When Ir2Al3 (space group I4/mmm) is calculated with r2SCAN, the ΔH_f is -0.84 eV per atom.
When BaCuFTe (space group P2_1/m, monoclinic) (no spin) is calculated with r2SCAN+rVV10, the ΔH_f is -2.17 eV per atom.
We ran r2SCAN+U on As2Co7O12 (space group Imma, orthorhombic) and found that its ΔH_f is -1.39 eV per atom.
We ran r2SCAN on BaPt2 (space group Fd-3m, cubic) and found that its ΔH_f is -0.86 eV per atom.
We ran r2SCAN on Al3CoHf2 (space group P6_3/mmc, hexagonal) and found that its ΔH_f is -0.52 eV per atom.
We ran r2SCAN+rVV10 on Rb3NaW2O8 (space group P-3m1) and found that its ΔH_f is -2.38 eV per atom.
When Mg27SSe26 (space group Fm-3m, cubic) is calculated with r2SCANh, the ΔH_f is -1.51 eV per atom.
We ran r2SCAN+rVV10 on CaO4Sc2 (space group Fd-3m, cubic) and found that its ΔH_f is -3.73 eV per atom.